First-principles data

Within r²SCAN+rVV10, O1-NiO2 [P-3m1] (-1.6% uniaxial strain along [1-100]) (remark: doubtful) is found to have an effective mass of electrons of 0.76 m_0.

Within DFT-r2SCAN, YFeIrSi₂ [I4̄m2, No. 119] is found to have a volume per atom of 15.7 Å³/atom.

Within SevenNet-0 (machine-learned potential), CeNi2In [Fm-3m] is found to have a B0 of 99 GPa.

AgNCO [Cm, No. 8] was studied in DFT-r2SCAN (remark: doubtful: it includes the strain energy of another functional's geometry), where its energy relative to the P21/m ordering equals 35.75 meV per atom.

Within PET-OMAD-S (machine-learned potential), ZrMo₂SiC₄ [P3m1, No. 156] (biaxially strained by -0.5% in the (112̄0) plane) is found to have an E(ε) − E(0) of 0.591 meV per atom and a mean in-plane stress σ∥ (positive = tensile) of -1.438 GPa.

GeCl₃ [R3̄, No. 148] was studied in r²SCAN+D3(BJ), where its volume per atom equals 29.8 Å³/atom.

Y3NiZn2Al3 [P-62m] (+1% uniaxial strain along [0001]) was studied in DFT-PBEsol, where its volume per atom equals 19.0 Å³/atom.

Within DFT-r2SCAN, B₄P₃Bi [Amm2, No. 38] is found to have a D_calc of 5.255 g/cc, a nearest-neighbor distance averaged over all atoms of 1.999 Å, a lattice parameter a of 3.361 Å, a b of 6.766 Å, a unit-cell parameter c of 9.592 Å and a mean Bi-site bond distance (CN = 4) of 2.230 Å.

Within EAM (force field), FeCo₃Au₃ [Cm, No. 8] (ε_[100] = +3%, uniaxial) is found to have a volume per atom of 13.7 Å³/atom.

Within PET-OMat-S (machine-learned potential), Fe₇V₆ [R3̄m, No. 166] is found to have a lowest zone-centre optic mode frequency (negative when imaginary) of 113.3 cm-1.

Mg₂Ga₂S₂Se₃ [P3̄m1, No. 164] was studied in rev-vdW-DF2, where its formation enthalpy equals -1.03 eV/atom.

CH3N3O2Se [P-1] (-0.8% biaxial strain in the (010) plane) was studied in rVV10, where its computed electronic band gap equals 2.89 eV.